We ran DFT (r2SCAN) on Nb2Co3Ge (P6_3/mmc) and found that its bulk modulus is 197 GPa.
When Mg2SnBi (P4/mmm) is calculated with r2SCAN+rVV10, the bulk modulus is 50 GPa.
When Zr2Co5AlB2 (P4/mbm) is calculated with DFT (r2SCAN), the bulk modulus is 204 GPa.
We ran DFT (r2SCAN) on TmCuS2 (Pnma) and found that its bulk modulus is 81 GPa.
We ran DFT (r2SCAN) on YNi6Al6 (Immm) and found that its bulk modulus is 152 GPa.
When TiTaRhAu (P4mm) is calculated with DFT (r2SCAN), the bulk modulus is 190 GPa.
When Nd2WO6 (P2_12_12_1) is calculated with DFT (r2SCAN), the bulk modulus is 133 GPa.
When Y2MnAl3 (P63/mmc) is calculated with DFT (r2SCAN), the bulk modulus is 79 GPa.
We ran DFT (r2SCAN) on Hf3Co4Zn (R-3m) and found that its bulk modulus is 159 GPa.
We ran DFT (r2SCAN) on Ca3IrIn (Fmmm) and found that its bulk modulus is 45 GPa.
Experimentally, ZnSe (F-43m) has a bulk modulus of 61.8 GPa. When ZnSe (P42/mnm) is calculated with DFT (r2SCAN), the bulk modulus is 58 GPa.
When Fe12As5 (R32) is calculated with DFT (r2SCAN), the bulk modulus is 122 GPa.
We ran DFT (r2SCAN) on CaPt2Al2 (I4/mmm) and found that its bulk modulus is 111 GPa.
We ran DFT (r2SCAN) on ordered Ba2.5Sr0.5Zn2 (P4/mmm) and found that its bulk modulus is 18 GPa.
When Y2Pt4Zn3Ga (P-4m2) is calculated with DFT (r2SCAN), the bulk modulus is 135 GPa.
When InGeSbO6 (P4_2nm) is calculated with DFT (r2SCAN), the bulk modulus is 213 GPa.